PET-OMat-S (machine-learned potential) run on tetragonal HfN2Ti in P4/mmm, +0.8% uniaxial strain along [110] finished: min. optical phonon freq. at Γ (imag. as negative) = 193.2 1/cm